## olivine magnesium orthogermanate(100), outermost layer Mg, subsurface 2 O, from the bulk band edges
HSE06 results
ionization energy: 6.74 eV

## monoclinic ThTe<sub>2</sub>I<sub>2</sub> (C2/m)
r2SCAN+rVV10 results
exfoliation energy: 14.0 meV/Å²
exfoliation energy: 77 meV/atom
layer ionisation energy: 5.75 eV

## orthorhombic Sc<sub>3</sub>RuRh<sub>2</sub>Ge<sub>3</sub>(010) (Amm2), outermost layer Sc, subsurface Ge
r2SCAN results
work function: 3.86 eV

## triclinic Bi<sub>3</sub>TaO<sub>7</sub> (P-1), native tantalum interstitial
HSE06 results
transition level above valence band (+5/+4): 2.45 eV
transition level below conduction band (+5/+4): 1.28 eV
transition level above valence band (+4/+3): 2.56 eV
transition level below conduction band (+4/+3): 1.17 eV
transition level above valence band (+3/+1): 2.56 eV
transition level below conduction band (+3/+1): 1.16 eV